Calculated properties

Q: What does r2SCAN+rVV10 give for the reaction Hf(MeCp)2Me2 → C14H19Hf* + H* (by C-H scission; Hf(MeCp)2Me2 = dimethylbis(methylcyclopentadienyl)hafnium) at a full inhibitor layer of aniline (bound by aniline → C6H6N* + ½ H2; 2.0 per nm²), less one molecule per cell, on clean W(110) (in-plane cell area 1.48 nm²) (remark: an unconfirmed saddle)?
A: The net Bader charge of the reacting C atom at the TS is -0.50 e and the net Bader charge of the reacting H atom at the TS is -0.21 e.

Q: What does r2SCAN+rVV10 give for the reaction Ru(tmm)(CO)3 → C7H5O3Ru* + H* (by C-H scission; Ru(tmm)(CO)3 = tricarbonyl(trimethylenemethane)ruthenium) at a full inhibitor layer of 1-hexyne (bound by BuCCH → C6H9* + ½ H2; 6.3 per nm²), less one molecule per cell, on clean Ru(0001) (in-plane cell area 1.57 nm²)?
A: The net Bader charge of the reacting C atom at the TS is -0.33 e and the net Bader charge of the reacting H atom at the TS is -0.02 e.